DFT results

crystal, symmetry, theory, remark, result
Pa1 Pu2 Rb2 S6, "C2/m, no. 12", r²SCAN+rVV10, -, field gradient Vzz (Rb) -4.84 ×10²¹ V/m²; field gradient's asymmetry (Rb) 0.10; quadrupole coupling size (Rb) 15.6 MHz; highest NQR line (Rb) 7.83 MHz
Ni3Mn2Cr(PO4)6, P1, r²SCAN+U, -, states at the Fermi level per eV per atom of its element (Ni 3d) 0.20; states at the Fermi level per eV per atom of its element (Mn 3d) 0.083; states at the Fermi level per eV per atom of its element (Cr 3d) 0.35; states at the Fermi level per eV per atom of its element (P 3p) 0.006; states at the Fermi level per eV per atom of its element (O 2p) 0.12
Ac1 Ir1 Li1 O5, "C2/c, no. 15", r2SCAN meta-GGA, -, mean spins with what they induce (Ir) 2.7 μB
Pd1 S4 Sn1, "P2/m, no. 10", r²SCAN+rVV10, -, electron mass (at 2° from [101]) 0.30 m_e; electron mass (at 9° from [10−1]) 0.61 m_e; electron mass (along b) 0.83 m_e
Au1 Cu1 O2, "C2/m, no. 12", r2SCAN meta-GGA, -, elastic constant (C44) 47.1 GPa; elastic constant (C55) 11.4 GPa; elastic constant (C66) 14.4 GPa; elastic constant (C15) -1.0 GPa; elastic constant (C25) 3.4 GPa; elastic constant (C35) 4.9 GPa
PbMgNiF6, P-31c, r²SCAN+U, -, mean Bader basin volume (Pb) 22.1 Å³; mean Bader basin volume (Mg) 4.5 Å³; mean Bader basin volume (Ni) 8.8 Å³; mean Bader basin volume (F) 15.1 Å³
Ge1 In1 Te3, "R-3, no. 148", r²SCAN+rVV10, -, shear modulus 15.1 GPa; Young's modulus 38.2 GPa; Poisson ratio 0.26; density 5.95 g/cm³; hydrostatic bulk modulus 22.8 GPa; universal anisotropy index 2.3
I6 Ni1 Tc1, "P-31m, no. 162", r²SCAN+U+rVV10, -, "sizes of spin moments (with spin-orbit coupling, Ni) 1.46 μB; sizes of spin moments (with spin-orbit coupling, Tc) 2.24 μB"
Cd1 Pb3 Se4, "R-3m, no. 166", r²SCAN shifted to the HSE06 gap + spin-orbit coupling, -, theoretical onset above band gap 0.35 eV; onset of direct absorption at 10 per μm 1.48 eV; direct absorption at 589 nm 37 per μm; efficiency of an ideal solar cell 0.5 μm thick by direct absorption 10.7 %
Ga2 Hf1 Mo2, "P4/mbm, no. 127", r2SCAN meta-GGA, -, "electrons per atom (filled shells, Ga 4p) 2.2; band centre from the Fermi level (filled shells, Ga 4p) -3.51 eV"
Sc2SiO5 (scandium oxyorthosilicate), "I41/amd, no. 141", HSE06 hybrid DFT, -, theoretical band gap 4.52 eV
TbAl2Si2, P-3m1, r2SCAN meta-GGA, -, plasma frequency 4.78 eV; rms Fermi velocity 7.66 ×10⁵ m/s; resistivity times mean free path 17.6 ×10⁻¹⁶ Ω m²; lowest plasma frequency 1.74 eV; highest plasma frequency 5.73 eV; resistivity times mean free path along best axis 12.5 ×10⁻¹⁶ Ω m²
Ag1 In1 Mo1 O5, "C2/c, no. 15", r2SCAN meta-GGA, -, mean electron mass 1.10 m_e
Ce3 Ge1 Se8 Tl3, "R-3m, no. 166", r²SCAN+rVV10, -, volume 30.9 Å³/atom
K1 Na2 P1 S4, "I-42m, no. 121", r²SCAN+rVV10, -, mean electron mass 0.70 m_e
CsZnInI4, P21/m, r²SCAN+rVV10, -, energy above hull 9 meV/atom; cohesive energy 2.52 eV/atom; density 4.75 g/cm³; formation energy with spin-orbit coupling -0.949 eV/atom
Hf3 P8 Zr4, "C2/m, no. 12", r2SCAN meta-GGA, -, energy of formation -1.37 eV/atom
Ca1 Rh1 Sr1 Zn1, "R3m, no. 160", r²SCAN+rVV10, "metallic, and in good metals electrons carry most of the heat", bulk over shear modulus 2.62; longitudinal sound speed 3.30 km/s; transverse sound speed 1.66 km/s; mean sound speed 1.86 km/s; Debye temperature 179 K; minimum lattice thermal conductivity 0.39 W/(m K)
Sn1 Ti2 V1, "Ama2, no. 40", r2SCAN meta-GGA, -, states at the Fermi level 0.74 per eV per atom
BaTiO3 (BTO), "C2/m, no. 12", r²SCAN shifted to the HSE06 gap, -, onset of direct absorption at 1 per μm 5.44 eV; theoretical onset above band gap 0.09 eV; onset of direct absorption at 10 per μm 5.58 eV; direct absorption at 589 nm 0.00 per μm; efficiency of an ideal solar cell 0.5 μm thick by direct absorption 0.0 %
Ce2 O6 Rb3 Sr1, "C2/m, no. 12", r²SCAN+U, -, volume 18.8 Å³/atom
Mg6 Y1 Zn2, "P4/mmm, no. 123", r2SCAN meta-GGA, -, interband ε2 (0.5 eV) 68; interband ε2 (0.75 eV) 45; interband ε2 (1 eV) 32; interband ε2 (1.25 eV) 37; interband ε2 (1.5 eV) 29; interband ε2 (2 eV) 22
Cs1 F6 K1 Pu1, "P-31c, no. 163", r2SCAN meta-GGA, -, volume 24.4 Å³/atom
Fr2KPuBr6, Fm-3m, r²SCAN+rVV10, -, distance to the next valence band of its spin 0.23 eV; distance to the valence top of the other spin 1.94 eV
ordered CdTe0.5S0.5, "P-4m2, no. 115", r²SCAN+rVV10, -, "electrons per atom (filled shells, S 3p) 5.2; band centre from the valence band top (filled shells, S 3p) -2.57 eV"
Au1 La3 Zn2, "P4/mmm, no. 123", r2SCAN meta-GGA, -, colour CIELAB (L*) 83; colour CIELAB (a*) -4; colour CIELAB (b*) 2; colour CIELAB (C*) 5
Bi2 Co1 Sc5, "Pbam, no. 55", r2SCAN meta-GGA, -, nearest neighbours (Sc–Co) 2.33 Å; nearest neighbours (Sc–Bi) 2.98 Å
Co1 Pt2 Ti1, "I4/mmm, no. 139", r2SCAN meta-GGA, -, "sizes of spin moments (with spin-orbit coupling, Ti) 0.22 μB; sizes of spin moments (with spin-orbit coupling, Co) 1.93 μB; net spin moment (with spin-orbit coupling) 1.78 μB per formula unit"
La1 O12 P4 Rb1, "P21, no. 4", r2SCAN meta-GGA, -, volume 14.4 Å³/atom
Nb1 Si1 Zr1, "P4/nmm, no. 129", r2SCAN meta-GGA, -, plasma frequency 4.16 eV; rms Fermi velocity 5.34 ×10⁵ m/s; resistivity times mean free path 16.7 ×10⁻¹⁶ Ω m²; lowest plasma frequency 2.92 eV; highest plasma frequency 4.66 eV; resistivity times mean free path along best axis 14.2 ×10⁻¹⁶ Ω m²
Ca1 S4 Sc2 Y1, "P2/m, no. 10", r2SCAN meta-GGA, -, mean Bader charge (Ca) 1.41 e; mean Bader charge (Y) 1.76 e; mean Bader charge (Sc) 1.65 e; mean Bader charge (S) -1.62 e
Cr1 I6 Mn1 Tl1, "P312, no. 149", r²SCAN+U+rVV10, -, energy above hull 55 meV/atom; density 5.22 g/cm³; formation energy with spin-orbit coupling -0.614 eV/atom